Simulation summary

According to DFT (r2SCAN), 119Sn Mössbauer spectroscopy of Ba2NiRhSn4 (Amm2, no. 38) has an average isomer shift relative to CaSnO3 or SnO2 of 1.97 mm/s.
According to DFT (r2SCAN), 119Sn Mössbauer spectroscopy of YVPt2Sn2 (Pmn21, no. 31) has an average isomer shift relative to CaSnO3 or SnO2 of 1.58 mm/s.
According to DFT (r2SCAN), 119Sn Mössbauer spectroscopy of Ba2Au3Sn6 (P-62m, no. 189) has an average isomer shift relative to CaSnO3 or SnO2 of 2.32 mm/s.
According to DFT (r2SCAN), 119Sn Mössbauer spectroscopy of Y2ScRhPd2Sn3 (Amm2, no. 38) has an average isomer shift relative to CaSnO3 or SnO2 of 1.66 mm/s.
At the DFT (r2SCAN) level, 119Sn Mössbauer spectroscopy of Mn3Sn2Se2 (R-3m, no. 166) shows an average isomer shift relative to CaSnO3 or SnO2 of 2.47 mm/s.
According to DFT (r2SCAN), the 119Sn Mössbauer spectrum of La3CoSn7 (Amm2) has an average isomer shift relative to CaSnO3 or SnO2 of 2.18 mm/s.
According to r2SCAN+rVV10, 119Sn Mössbauer spectroscopy of Sn6As2Te3S (C2/m, no. 12) has an average isomer shift relative to CaSnO3 or SnO2 of 3.15 mm/s.
At the DFT (r2SCAN) level, 119Sn Mössbauer spectroscopy of Ca5Ag2Sn5 (C2/m, no. 12) shows an average isomer shift relative to CaSnO3 or SnO2 of 2.01 mm/s.